amorphous In-Ga-Zn-O (In:Ga:Zn = 1:2:1), O atom (bonded to 2 Ga and 1 Zn; 3.00 Å from the defect) at an O vacancy (charge +2; the missing O was bonded to 1 In, 1 Ga and 1 Zn; nearest metals Zn at 2.1 Å, Ga at 2.7 Å, In at 2.9 Å, Zn at 3.4 Å and Ga at 3.5 Å) by r²SCAN (remark: not checked against measurements; a learned potential made the glass; includes a lasting rearrangement of the glass; without the cell's charged background, about 0.2 eV higher per unit of positive charge; with the core hole its sign may differ) -> initial-state ΔBE(O 1s) vs. the O mean in the defect-free film 0.18 eV, initial-state ΔBE(O 1s) vs. the same atom without the defect 0.10 eV
amorphous InGaZnO4, O atom (bonded to 1 In, 2 Ga and 1 Zn; 2.98 Å from the defect) at interstitial H (charge -1; as H on metal; nearest metals Ga at 1.8 Å, In at 2.0 Å, Ga at 2.9 Å, In at 2.9 Å and In at 3.0 Å) by r²SCAN (remark: not checked against measurements; a learned potential made the glass; usually not the lowest form at this charge; without the cell's charged background, about 0.2 eV higher per unit of positive charge; with the core hole its sign may differ) -> initial-state ΔBE(O 1s) vs. the O mean in the defect-free film 0.43 eV, initial-state ΔBE(O 1s) vs. the same atom without the defect 0.10 eV
amorphous In-Ga oxide (In:Ga = 3:1), O atom (bonded to 3 In; 3.53 Å from the defect) at an O vacancy holding one H (charge -1; as H on metal; the missing O was bonded to 1 In and 2 Ga; nearest metals Ga at 1.7 Å, Ga at 1.9 Å, In at 2.0 Å, In at 3.2 Å and Ga at 3.2 Å) by r²SCAN (remark: not checked against measurements; a learned potential made the glass; it may ionize in a larger cell; metals trap two of the electrons, and in HSE06 such forms are almost never as stable as charge +1; without the cell's charged background, about 0.2 eV higher per unit of positive charge; with the core hole its sign may differ) -> initial-state ΔBE(O 1s) vs. the O mean in the defect-free film -0.71 eV, initial-state ΔBE(O 1s) vs. the same atom without the defect -0.23 eV
amorphous In-Ga-Zn oxide (In:Ga:Zn = 1:1:4), O atom (bonded to 1 Ga and 3 Zn; 2.87 Å from the defect) at an O vacancy holding one H (charge +1; as H on metal; the missing O was bonded to 2 Ga and 1 Zn; nearest metals Zn at 1.9 Å, Ga at 1.9 Å, Ga at 1.9 Å, Ga at 3.2 Å and Ga at 3.4 Å) by r²SCAN (remark: not checked against measurements; a learned potential made the glass; without the cell's charged background, about 0.2 eV higher per unit of positive charge; with the core hole its sign may differ) -> initial-state ΔBE(O 1s) vs. the O mean in the defect-free film 0.08 eV, initial-state ΔBE(O 1s) vs. the same atom without the defect 0.17 eV
amorphous In-Zn oxide (In:Zn = 1:3), O atom (bonded to 1 In and 3 Zn; 3.59 Å from the defect) at an O vacancy (charge 0; the missing O was bonded to 1 In and 3 Zn; nearest metals Zn at 1.7 Å, Zn at 1.9 Å, In at 2.2 Å, Zn at 2.4 Å and Zn at 3.1 Å) by r²SCAN (remark: not checked against measurements; a learned potential made the glass; it may ionize in a larger cell; with the core hole its sign may differ) -> initial-state ΔBE(O 1s) vs. the O mean in the defect-free film -0.05 eV, initial-state ΔBE(O 1s) vs. the same atom without the defect -0.09 eV
amorphous In-Ga-Zn-O (In:Ga:Zn = 5:1:6), O atom (bonded to 2 In and 2 Zn; 3.49 Å from the defect) at an O vacancy (charge 0; the missing O was bonded to 3 In and 1 Zn; nearest metals In at 1.5 Å, Zn at 1.8 Å, In at 2.3 Å, In at 2.9 Å and Zn at 3.3 Å) by r²SCAN (remark: not checked against measurements; a learned potential made the glass; with the core hole its sign may differ) -> initial-state ΔBE(O 1s) vs. the O mean in the defect-free film 0.41 eV, initial-state ΔBE(O 1s) vs. the same atom without the defect 0.08 eV
non-crystalline In-Ga oxide of metal composition In:Ga = 1:5, O atom (neighbours Ga at 1.85 Å (which has 4 O), Ga at 1.92 Å (5 O), Ga at 1.98 Å (5 O)), defect-free quenched configuration #1 by r²SCAN (remark: not checked against measurements; a learned potential made the glass) -> initial-state ΔBE(O 1s) vs. the O mean in the defect-free film -0.16 eV
amorphous In-Ga-Zn oxide (In:Ga:Zn = 10:1:1), O atom (bonded to 2 In and 1 Ga; 2.78 Å from the defect) at an O vacancy holding two H (charge 0; as two H on metals; the missing O was bonded to 3 In and 1 Zn; nearest metals In at 2.1 Å, In at 2.2 Å, Zn at 2.3 Å, In at 3.1 Å and In at 3.2 Å) by r²SCAN (remark: not checked against measurements; a learned potential made the glass; with the core hole its sign may differ) -> initial-state ΔBE(O 1s) vs. the O mean in the defect-free film -0.77 eV, initial-state ΔBE(O 1s) vs. the same atom without the defect -0.64 eV
amorphous In-Ga-Zn-O (In:Ga:Zn = 1:3:6), O atom (bonded to 1 In, 1 Ga and 2 Zn; 3.71 Å from the defect) at interstitial H (charge +1; as a hydroxyl; nearest metals Zn at 2.4 Å, Zn at 2.5 Å, Zn at 2.7 Å, Ga at 2.9 Å and In at 2.9 Å) by r²SCAN (remark: not checked against measurements; a learned potential made the glass; without the cell's charged background, about 0.2 eV higher per unit of positive charge; with the core hole its sign may differ) -> initial-state ΔBE(O 1s) vs. the O mean in the defect-free film 0.29 eV, initial-state ΔBE(O 1s) vs. the same atom without the defect 0.27 eV
a-Ga₂O₃, O atom (bonded to 3 Ga; 3.02 Å from the defect) at interstitial H (charge +1; as a hydroxyl; nearest metals Ga at 2.5 Å, Ga at 2.7 Å, Ga at 2.8 Å, Ga at 2.8 Å and Ga at 2.8 Å) by r²SCAN (remark: not checked against measurements; a learned potential made the glass; without the cell's charged background, about 0.2 eV higher per unit of positive charge; with the core hole its sign may differ) -> initial-state ΔBE(O 1s) vs. the O mean in the defect-free film -0.09 eV, initial-state ΔBE(O 1s) vs. the same atom without the defect 0.07 eV
amorphous In-Ga-Zn-O (In:Ga:Zn = 2:1:3), O atom (bonded to 1 In, 1 Ga and 2 Zn; 2.98 Å from the defect) at interstitial H (charge +1; as a hydroxyl; nearest metals Zn at 2.4 Å, Zn at 2.4 Å, In at 2.7 Å, In at 2.8 Å and In at 2.8 Å) by r²SCAN (remark: not checked against measurements; a learned potential made the glass; without the cell's charged background, about 0.2 eV higher per unit of positive charge; with the core hole its sign may differ) -> initial-state ΔBE(O 1s) vs. the O mean in the defect-free film 1.05 eV, initial-state ΔBE(O 1s) vs. the same atom without the defect 0.84 eV
amorphous In-Ga-Zn-O (In:Ga:Zn = 1:1:2), O atom (bonded to 1 In, 1 Ga and 1 Zn; 2.84 Å from the defect) at interstitial H (charge -1; as a hydroxyl; nearest metals Zn at 2.3 Å, Zn at 2.3 Å, Ga at 2.5 Å, Ga at 2.8 Å and In at 3.0 Å) by r²SCAN (remark: not checked against measurements; a learned potential made the glass; metals trap two of the electrons, and in HSE06 such forms are almost never as stable as charge +1; without the cell's charged background, about 0.2 eV higher per unit of positive charge; with the core hole its sign may differ) -> initial-state ΔBE(O 1s) vs. the O mean in the defect-free film -0.73 eV, initial-state ΔBE(O 1s) vs. the same atom without the defect -0.47 eV
amorphous In-Ga-Zn oxide (In:Ga:Zn = 4:2:3), O atom (bonded to 2 In, 1 Ga and 1 Zn; 2.88 Å from the defect) at an O vacancy holding one H (charge +1; as H on metal; the missing O was bonded to 1 In, 1 Ga and 1 Zn; nearest metals Ga at 1.8 Å, In at 2.1 Å, Zn at 2.4 Å, In at 3.2 Å and Zn at 3.3 Å) by r²SCAN (remark: not checked against measurements; a learned potential made the glass; without the cell's charged background, about 0.2 eV higher per unit of positive charge; with the core hole its sign may differ) -> initial-state ΔBE(O 1s) vs. the O mean in the defect-free film 0.64 eV, initial-state ΔBE(O 1s) vs. the same atom without the defect 0.13 eV
non-crystalline In-Ga oxide of metal composition In:Ga = 1:1, O atom (bonded to 1 In and 2 Ga; 3.28 Å from the defect) at an O vacancy (charge 0; the missing O was bonded to 2 In and 1 Ga; nearest metals In at 1.8 Å, In at 2.3 Å, Ga at 3.0 Å, Ga at 3.1 Å and Ga at 3.3 Å) by r²SCAN (remark: not checked against measurements; a learned potential made the glass; with the core hole its sign may differ) -> initial-state ΔBE(O 1s) vs. the O mean in the defect-free film 0.06 eV, initial-state ΔBE(O 1s) vs. the same atom without the defect 0.00 eV
amorphous In-Ga-Zn-O (In:Ga:Zn = 4:1:1), O atom (bonded to 2 In and 2 Ga; 3.60 Å from the defect) at an O vacancy holding two H (charge 0; as two H on metals; the missing O was bonded to 2 In, 1 Ga and 1 Zn; nearest metals Ga at 2.0 Å, In at 2.4 Å, Zn at 2.4 Å, In at 2.5 Å and In at 3.2 Å) by r²SCAN (remark: not checked against measurements; a learned potential made the glass; with the core hole its sign may differ) -> initial-state ΔBE(O 1s) vs. the O mean in the defect-free film -0.06 eV, initial-state ΔBE(O 1s) vs. the same atom without the defect 0.05 eV